Compound & System & Theory & Shortest phosphorus–hydrogen distance [angstrom] & r(P-N) [angstrom] \\
\hline
gaseous PH2(NCO)⁻ & doublet, in loosely held pieces, anion of: (isocyanato)phosphine & ωB97X-D3(BJ) & 1.416 & 2.603 \\